Computed values

KLaSe2 (space group R-3m) by DFT-PBE → volume 32.9 Å³ per atom
Mg2HgSb2 (space group P3m1) by r2SCAN+rVV10 → volume 26.0 Å³ per atom